First-principles data

| compound | symmetry | system | method | surface energy γ [J m-2] |
|---|---|---|---|---|
| Ga₂BiP | I-42d | (102) surface plane | r²SCAN+rVV10 | 0.70 |
| Zr₅AlSn₂ | I4/mcm | (321) surface plane | r2SCAN meta-GGA | 1.69 |
| MnAu₂ | I4/mmm | (103) surface plane | r2SCAN meta-GGA | 1.27 |
| Mn₃Ru | Fm-3m | (111) surface plane | r2SCAN meta-GGA | 2.03 |
| Nb₄Ni₄Si₇ | I4/mmm | (211) surface plane, nonmagnetic calculation | r2SCAN meta-GGA | 2.02 |
| GePo₂O₆ | P2₁/c | (011) surface plane | r2SCAN meta-GGA | 0.61 |
| Sr₂Zn₃(PO₄)₂(TeO₃)₂ | P2₁/c | (103) surface plane | r2SCAN meta-GGA | 0.83 |
| CdZn₃S₄ | I-42m | (102) surface plane | r2SCAN meta-GGA | 0.51 |